## Mo2Ti3Mn in No. 166
r2SCAN meta-GGA results
frequency of the lowest Γ-point optical mode (negative values denote imaginary frequencies): 24.05 1/cm

## LaNiCuGa in No. 160, uniaxially strained by -1.5% along [1-100]
r2SCAN meta-GGA results
frequency of the lowest Γ-point optical mode (negative values denote imaginary frequencies): 81.13 1/cm

## MgBeZn2Se4 in No. 160
DFT (PBEsol) results
frequency of the lowest Γ-point optical mode (negative values denote imaginary frequencies): 41.08 1/cm
average high-frequency dielectric constant: 6.371
mean long-wavelength refractive index: 2.524

## B20 PtAl in P213, -1.6% biaxial strain in the (111) plane
DFT (PBEsol) results
frequency of the lowest Γ-point optical mode (negative values denote imaginary frequencies): 102.5 1/cm

## B20 RuGe
BEEF-vdW results
frequency of the lowest Γ-point optical mode (negative values denote imaginary frequencies): 114.8 1/cm

## LaAu5 in F-43m
HSE06 hybrid DFT results
frequency of the lowest Γ-point optical mode (negative values denote imaginary frequencies): 39.19 1/cm

## SrGa2Bi in No. 123, using the SrSn2Bi cell parameters
HSE06 hybrid DFT results
frequency of the lowest Γ-point optical mode (negative values denote imaginary frequencies): -70.75 1/cm

## Sc2CuZn3 in No. 166
DFT (PBEsol) results
frequency of the lowest Γ-point optical mode (negative values denote imaginary frequencies): 104.8 1/cm
phonon resistivity ρ_ph perpendicular to c at room temperature: 35.17 μΩ·cm
phonon contribution to the c-axis resistivity at room temperature: 35.45 μΩ·cm
EPC constant λ: 0.472
conduction-electron mean free path at room temperature: 3.771 nm

## LiO in No. 136, P = 5 GPa
DFT (PBEsol) results
frequency of the lowest Γ-point optical mode (negative values denote imaginary frequencies): 37.18 1/cm

## Lu2RhNi3 in No. 166
HSE06 hybrid DFT results
frequency of the lowest Γ-point optical mode (negative values denote imaginary frequencies): 91.41 1/cm

## CdIn2SnO6 in No. 146, +3% uniaxial deformation along [1-100], cell otherwise fixed
DFT (PBEsol) results
frequency of the lowest Γ-point optical mode (negative values denote imaginary frequencies): 93.90 1/cm

## Nb2VMo in No. 225
r2SCAN meta-GGA results
frequency of the lowest Γ-point optical mode (negative values denote imaginary frequencies): 207.8 1/cm